CH₂NH(ads) → CH₂N(ads) + H(ads) on TiSi(210) (Si termination, b < c < a setting)
functional: harmonic transition-state theory on r²SCAN+rVV10//rev-vdW-DF2
remark: the same calculation in rev-vdW-DF2 missed its lab check on barriers
lg(k_fwd/s⁻¹) at 200 °C: 5.4
lg(k_fwd/s⁻¹) at 300 °C: 6.9
lg(k_fwd/s⁻¹) at 400 °C: 7.9
300 °C reverse rate constant per site at unit coverages, log10(k/s⁻¹): 2.6
reactive sticking coefficient at 300 °C (log10): 0.0

wz-Al₀.₇₅Sc₀.₂₅N with a cation-site Gd concentration of 16.7%, stress-free, one quasi-random Al28Sc12Gd8N48 cell, single domain
functional: LDA
remark: not checked against measurements
stress-form piezoelectric constant (e33): 2.64 C/m2
stress-form piezoelectric constant (e31): -0.77 C/m2
stress-form piezoelectric constant (e15): -0.35 C/m2
effective piezoelectric stress coefficient e31,f of a clamped film: -2.63 C/m2